DFT results

| crystal | case | functional | remark | result |
|---|---|---|---|---|
| InGaZnO4 (amorphous) | O atom (bonded to 1 In, 1 Ga and 2 Zn; 3.13 Å from the defect) at an O vacancy holding two H (charge +2; as one H on metal and a hydroxyl; the missing O was bonded to 1 In, 1 Ga and 1 Zn; nearest metals Ga at 1.8 Å, In at 2.4 Å, Zn at 2.5 Å, Zn at 3.0 Å and Ga at 3.6 Å) | r2SCAN | not checked against measurements; a learned potential made the glass; without the cell's charged background, about 0.2 eV higher per unit of positive charge; with the core hole its sign may differ | initial-state O 1s binding-energy shift (relative to its element's mean in the defect-free film) 0.03 eV; initial-state O 1s binding-energy shift (relative to the same atom without the defect) 0.12 eV |
| low quartz (SiO2) | Au_i center, net magnetization 1 μB (q = +2), 0 μB (q = +1) | r2SCAN | one charge would lose its carrier to a band; such energies were too low in their lab check | vertical emission energy if radiative (electron capture at charge +2) 5.59 eV; vertical photoionization energy (hole release from charge +2) 1.01 eV |
| P solutes at the symmetric Σ7 (21-30)[0001] tilt boundary in hcp Ru | solute concentration per unit boundary area: 1.64 nm⁻² | r2SCAN | this method missed its lab check | segregation energy from its most stable site in bulk Ru (negative if bound) (most stable site) -2.17 eV |
| Ni segregated at the Σ9 (114)[1-10] symmetric tilt grain boundary in bcc Mo | area per solute atom of 0.84 nm² | r2SCAN | this method missed its lab check | segregation energy from a substitutional site in bulk Mo (negative if bound) (most stable site) -1.51 eV |
| pyridine adsorbed on Si(111), with one H on each top Si atom | non-dissociative adsorption, θ = 0.87 nm⁻² | r2SCAN+rVV10 | - | shortest nonbonded distance from adsorbate C to surface H 2.77 Å |
| baddeleyite-type HfO2 | N_O-F_i, charge -1, spin 1/2, on the O site with 3 Hf at a mean 2.08 Å, about C1 symmetry, nucleus: Hf with 7 O at 2.04 to 2.25 Å, 4.37 Å from the atom with the most spin | PBEsol on HSE06 geometries | this charge is never the stable one | net spin on the atom (in its Voronoi cell) 0.005 electrons |